Simulation summary

| Compound | Space group | Functional | Heat of formation [eV/atom] |
|---|---|---|---|
| AgAc2O4 | I4/mmm, #139 | r²SCAN+rVV10 | -2.57 |
| BaSr(O2)2 | P4/mmm, #123 | r²SCAN+rVV10 | -2.13 |
| Sc2Hf2ZrPt5 | P4/mmm | r²SCAN | -1.12 |
| Mn(OH)Br | P3m1 | r²SCAN+rVV10 | -1.35 |
| Cu2ZnCl4 | Pmn21, #31 | r²SCAN | -0.91 |
| ZnCrReO6 | P42nm | r²SCAN+rVV10 | -1.91 |
| LiMgSb | P63mc, #186 | r²SCANh | -0.66 |
| orthorhombic perovskite NdCuO3 | - | r²SCAN | -2.22 |
| UBeSi | P63/mmc, #194 | GGA-PBE | -0.22 |
| Ba4CoO5 | P4/nmm, #129 | r²SCAN | -2.44 |
| NaCuAlF6 | P4mm, #99 | r²SCAN | -2.96 |
| OsO3F2 | Ima2 | r²SCAN+rVV10 | -1.33 |
| Y3CoAl3Ge2 | P-62m | r²SCAN | -0.77 |
| V3Re3RuSi | R3m, #160 | r²SCAN | -0.48 |
| Cs2Ag2F5 | P4/mmm | r²SCAN+rVV10 | -2.09 |
| AgFeBr4 | I-4, #82 | r²SCAN+rVV10 | -0.59 |